Simulation summary

According to r²SCAN, LiSr2OsN4 (P2_1/m, #11) has a mean Bader charge (Li) of 0.88 e, a mean Bader charge (Sr) of 1.51 e, a mean Bader charge (Os) of 1.78 e and a mean Bader charge (N) of -1.42 e. According to r²SCAN, YCo2GaC (Cmcm) has a mean Bader charge (Y) of 1.83 e, a mean Bader charge (Co) of -0.17 e, a mean Bader charge (Ga) of -0.20 e and a mean Bader charge (C) of -1.29 e. According to r²SCAN, KH2C10O8S4 (P-1, #2) has a mean Bader charge (K) of 0.91 e, a mean Bader charge (H) of 0.66 e, a mean Bader charge (C) of 0.59 e, a mean Bader charge (O) of -1.24 e and a mean Bader charge (S) of 0.46 e. According to r2SCAN+rVV10, Li2SrSnBr6 (C2/c, #15) has a mean Bader charge (Li) of 0.90 e, a mean Bader charge (Sr) of 1.59 e, a mean Bader charge (Sn) of 1.21 e and a mean Bader charge (Br) of -0.77 e.